Calculated properties

WNiIr₂ (No. 51) / r²SCAN / formation energy -0.25 eV/atom